Simulation summary

WPtCu (space group P4/nmm)
functional: DFT (r2SCAN)
interband ε2 averaged over 800–2500 nm: 45

Y3Pt2Ge3 (space group Cmcm)
functional: DFT (r2SCAN)
interband ε2 averaged over 800–2500 nm: 24

Ca2AuAl7 (space group P-4m2)
functional: DFT (r2SCAN)
interband ε2 averaged over 800–2500 nm: 33

ZrPt9Sb2 (space group P4/mmm)
functional: DFT (r2SCAN)
interband ε2 averaged over 800–2500 nm: 33

La8GeTe4S3 (space group R-3m)
functional: r2SCAN+rVV10
interband ε2 averaged over 800–2500 nm: 17

Sr5Al5Sn (space group P-6m2)
functional: DFT (r2SCAN)
interband ε2 averaged over 800–2500 nm: 24

CaAuSn (space group Pnma)
functional: DFT (r2SCAN)
interband ε2 averaged over 800–2500 nm: 20

Sc3Ru3GeAs2 (space group P-62m)
functional: DFT (r2SCAN)
interband ε2 averaged over 800–2500 nm: 12

HfZr4O (space group C2/c)
functional: DFT (r2SCAN)
interband ε2 averaged over 800–2500 nm: 40

PtZn2Ga (space group C2/m)
functional: DFT (r2SCAN)
interband ε2 averaged over 800–2500 nm: 22

Rh2SbAs (space group P21/m)
functional: DFT (r2SCAN)
interband ε2 averaged over 800–2500 nm: 26

Sc6Ru5Sn (space group Immm)
functional: DFT (r2SCAN)
interband ε2 averaged over 800–2500 nm: 43

HfGa3 (space group I4/mmm)
functional: DFT (r2SCAN)
interband ε2 averaged over 800–2500 nm: 29

CaTiPt2Ga2 (space group P-3m1)
functional: DFT (r2SCAN)
interband ε2 averaged over 800–2500 nm: 18

Ni2PdSn4 (space group R-3m)
functional: DFT (r2SCAN)
interband ε2 averaged over 800–2500 nm: 27

Ag14InBi (space group P4/mmm)
functional: DFT (r2SCAN)
interband ε2 averaged over 800–2500 nm: 41

Mg2Pd5 (space group C2/c)
functional: DFT (r2SCAN)
interband ε2 averaged over 800–2500 nm: 39

La2Pd2SiP (space group P-6m2)
functional: DFT (r2SCAN)
interband ε2 averaged over 800–2500 nm: 25

Nb2NiSi2 (space group C2/m)
functional: DFT (r2SCAN)
interband ε2 averaged over 800–2500 nm: 39

Hf3Te2 (space group I4/mmm)
functional: r2SCAN+rVV10
interband ε2 averaged over 800–2500 nm: 10

TmB2C2 (space group P4/mbm)
functional: DFT (r2SCAN)
interband ε2 averaged over 800–2500 nm: 8.4

MgZrAl (space group P-62m)
functional: DFT (r2SCAN)
interband ε2 averaged over 800–2500 nm: 36

BaMg3Rh2 (space group P6/mmm)
functional: DFT (r2SCAN)
interband ε2 averaged over 800–2500 nm: 31

Ag4Au2Ga (space group Cmmm)
functional: DFT (r2SCAN)
interband ε2 averaged over 800–2500 nm: 45